DFT results

Formula & Symmetry & Theory & Remark & Result \\
\hline
hexagonal Si$_3$N$_4$ (11$\bar{2}$0)/tetragonal CuBS$_2$ (101) heterostructure & - & r²SCAN+rVV10 with HSE06 band edges & - & valence band offset of Si$_3$N$_4$ with respect to CuBS$_2$ -1.61 eV; conduction band offset of Si$_3$N$_4$ with respect to CuBS$_2$ 1.44 eV \\
hexagonal TaSi$_2$ (10$\bar{1}$0) contact to orthorhombic InOF (011) & - & r²SCAN+rVV10 with HSE06 band edges & this method failed a lab check: a barrier's change between two metals on one substrate & barrier height Φ$_{Bn}$ -0.0797 eV; barrier height Φ$_{Bp}$ 3.22 eV \\
R-3m Bi2Te3(0001) on R-3m Sb2Te3(0001) & - & r²SCAN+rVV10 with HSE06 band edges & - & valence band offset of Bi$_2$Te$_3$ with respect to Sb$_2$Te$_3$ -0.503 eV; conduction band offset of Bi$_2$Te$_3$ with respect to Sb$_2$Te$_3$ -0.453 eV \\
film of Sn (100) on monazite-type LaPO$_4$ (010) & - & r²SCAN+rVV10 with HSE06 band edges & - & barrier height Φ$_{Bn}$ 3.36 eV \\
cubic InAs (110) on monoclinic SrBiO$_3$ (10$\bar{1}$) & - & r²SCAN+rVV10 & - & interfacial work of separation 1.57 J m-2; shortest distance across the interface 1.78 Å; interface dipole Δ 0.790 eV \\
interface of CdS$_{0.375}$Se$_{0.5625}$Te$_{0.0625}$ with Zn$_{0.75}$Hg$_{0.25}$Te, (001) orientation, at the in-plane lattice constant of ZnTe & - & HSE06 + SOC & - & conduction band offset of Zn0.75Hg0.25Te with respect to CdS0.375Se0.5625Te0.0625 0.831 eV; valence band offset of CdS0.375Se0.5625Te0.0625 with respect to Zn0.75Hg0.25Te -0.980 eV; computed band gap of CdS$_{0.375}$Se$_{0.5625}$Te$_{0.0625}$ 1.43 eV; computed band gap of Zn0.75Hg0.25Te 1.28 eV \\
Mo$_2$Ni$_3$P & #166 & r²SCAN & - & E$_{form}$ -0.32 eV atom⁻¹ \\
trigonal CaO$_2$H$_2$ (0001)/cubic ThO$_2$ (111) heterostructure & - & r²SCAN+rVV10 with HSE06 band edges & - & valence band offset of CaO$_2$H$_2$ with respect to ThO$_2$ -0.166 eV; conduction band offset of CaO$_2$H$_2$ with respect to ThO$_2$ -0.0543 eV \\
W$_3$Mn$_2$Al & #164 & r²SCAN & - & total magnetic moment per atom 0.81 μ_B/atom \\
I4/mmm SnF4(001) on P-4m2 Ga2AsP(100) [zincblende (110)], fit 2 & - & r²SCAN+rVV10 with HSE06 band edges & - & valence band offset of SnF$_4$ with respect to Ga$_2$AsP -5.34 eV; conduction band offset of SnF$_4$ with respect to Ga$_2$AsP -1.55 eV \\
cubic TiW (100) [bcc (100)] contact to rhombohedral CdCl$_2$ (0001), coincidence cell 2 & - & r²SCAN+rVV10 with HSE06 band edges & this method failed a lab check: a barrier's change between two metals on one substrate & barrier height Φ$_{Bn}$ 1.04 eV; barrier height Φ$_{Bp}$ 3.83 eV \\
interface of Ga$_{0.75}$In$_{0.25}$As with Ga$_{0.5625}$Al$_{0.4375}$As, (001) orientation, at the in-plane lattice constant of GaAs & - & HSE06 + SOC & - & conduction band offset of Ga0.5625Al0.4375As with respect to Ga0.75In0.25As 0.608 eV; valence band offset of Ga0.75In0.25As with respect to Ga0.5625Al0.4375As 0.358 eV; computed band gap of Ga0.75In0.25As 0.950 eV; computed band gap of Ga0.5625Al0.4375As 1.92 eV \\